DFT results

* an O vacancy near the interface of SiO2 on 4H-SiC(11-20), 4.0 Å into the amorphous SiO2 from interface 2, at a site bonded to 2 Si: TASK (remark: one site in one model; one charge is only metastable; not converged with the cell's size; the same calculation in HSE06 missed its lab check) transition level above valence band of 4H-SiC (+1/0) -0.05 eV